Mg2Cu3SbO6 (R-3c) by PBEsol (remark: doubtful) -> orientationally averaged effective hole mass (harmonic average) 5.255 m₀
ordered Mg₀.₄Cd₀.₂Zn₀.₄Se (I-4m2) by r2SCAN -> orientationally averaged effective hole mass (harmonic average) 0.412 m₀
Ag₆SbPS₆ (R3) by PBEsol+D3(BJ) (remark: doubtful: the gap is so narrow that the bands may be inverted) -> orientationally averaged effective hole mass (harmonic average) 0.379 m₀
GaS (Pnnm) by TASK -> orientationally averaged effective hole mass (harmonic average) 0.720 m₀
ordered Al₀.₁₂₅In₀.₃₇₅Ga₀.₅As₀.₇₅Sb₀.₂₅ (Pm) by MGGAC -> orientationally averaged effective hole mass (harmonic average) 0.203 m₀
C₈H₁₄O₄ (P1) by PBEsol+D3 (remark: doubtful) -> orientationally averaged effective hole mass (harmonic average) 4.572 m₀
ordered In₀.₂Sc₀.₈N (I4/m) by PBEsol -> orientationally averaged effective hole mass (harmonic average) 0.433 m₀
CdZnSe2 (Pmc21) by r2SCAN -> orientationally averaged effective hole mass (harmonic average) 0.307 m₀
GeS₂ (P4₂/nmc) by mTASK -> orientationally averaged effective hole mass (harmonic average) 1.140 m₀
InAl5Sb6 (Pm), +0.5% biaxial strain in the (001) plane by LDA -> orientationally averaged effective hole mass (harmonic average) 0.156 m₀
SnPd₂S₆ (C2/m), using the Pd₂GeS₆ cell parameters by rev-vdW-DF2 -> orientationally averaged effective hole mass (harmonic average) 0.764 m₀, median of the optical transition energies 2.228 eV
WNbNaO₆ (P-42₁m), under biaxial strain of +1% in the (001) plane, other dimensions fixed by GLLB-SC -> orientationally averaged effective hole mass (harmonic average) 6.236 m₀
SrHOBr (P6₃mc) by r2SCAN -> orientationally averaged effective hole mass (harmonic average) 1.377 m₀
AgHF₂ (P6₃/mmc), +2.4% equibiaxial strain in (0001) by MS1 -> orientationally averaged effective hole mass (harmonic average) 4.876 m₀, E_strain 1.242 meV atom⁻¹, mean biaxial stress (tension positive) 0.706 GPa
Zn₂Cd₄MgTe₇ (Imm2), ε_[100] = -2%, uniaxial by PBEsol -> orientationally averaged effective hole mass (harmonic average) 0.192 m₀, E_strain 1.956 meV atom⁻¹, longitudinal stress in uniaxial tension (+) or compression (−) -0.918 GPa
HfZrPdS6 (P1), -2% biaxial strain in the (010) plane by HLE16 (remark: doubtful) -> orientationally averaged effective hole mass (harmonic average) 1.310 m₀